| formula | system | functional | remark | Bader effective charge of the struck silicon atom before momentum transfer [e] | average QTAIM charge of the Si atoms directly bonded to it before the impulse [e] |
|---|---|---|---|---|---|
| Si(111) surface with every top-layer atom capped by a single Cl | recoil ejection of SiCl from the surface, kick along the outward normal to the group SiCl as a whole, which has 3 Si-Si bonds to the surface and whose Si lies 2.06 Å below the highest atom, 1.15 nm² cell at 0 K | r2SCAN | Bader's method divides the host's own bonds unreliably | 0.76 | 0.01 |